First-principles data

* trigonal Si₂CGe (P3m1), point defect Ga_Si (3-fold site), substituted fraction x = 1/18: PW91 D(E) averaged from about 0.4 eV below to about 0.4 eV above E_F 0.159 states/eV per atom
* rhombohedral copper gallium ditelluride (R3̄m): PBEsol computed band-gap energy 0.00 eV; vs expt.: CuGaTe2 (chalcopyrite, I-42d): band gap = 1.23 eV
* orthorhombic NbMoSe₄ (Pmma): PBE+D3(BJ) mean atomic volume 20.3 Å^3/atom
* rocksalt hafnium(III) nitride, neutral point defect V_N, 32-site supercell: PW91 D(E) averaged from about 0.4 eV below to about 0.4 eV above E_F 0.325 states/eV per atom
* ZrSiC2 (R3m), N substituting for C (next to 1 Si), under +3.6% of biaxial strain in the (0001) plane (on the ordered crystal's own axes), 1 in 14: mBJ (remark: doubtful) net spin magnetization integrated over the cell 0.473 μB, largest on-site spin moment 0.038 μB
* (101) tetragonal Th₂Al surface (I4/mcm), thickness t = 9.0 Å: r2SCAN+SOC E_vac − E_F 3.22 eV
* rock-salt TiC (Fm-3m): rSCAN D(E) averaged from about 0.2 eV below to about 0.2 eV above E_F 0.129 states/eV per atom
* 10H-PbI2 (P3m1), sheet, 1 layer: r2SCAN+rVV10 (remark: doubtful: it includes the strain energy of another functional's geometry) formation energy -0.94 eV atom⁻¹
* tetragonal Fe₆AlAsN₂ (I4̄2m), neutral point defect Al_Fe (13-fold site), 40-site supercell: PBE D(E) averaged from about 0.4 eV below to about 0.4 eV above E_F 0.817 states/eV per atom, spin polarization near the Fermi level -0.95 %, net spin magnetization integrated over the cell 18.83 μB, largest on-site spin moment 1.742 μB
* monoclinic In₅AlP₂As₄ (Pm): PBEsol+D3(BJ) computed E_LUMO − E_HOMO 0.063 eV
* tetragonal Pb₂Sn₂TeSe₃ (I4/mmm): rev-vdW-DF2 (remark: doubtful: it includes the strain energy of another functional's geometry) formation energy -0.43 eV atom⁻¹
* (010) monoclinic Sn₂Sb₂Se₅ surface (Cm), thickness t = 5.9 Å: PET-MAD-S 1.6 (machine-learned potential) surface energy 0.07 J m-2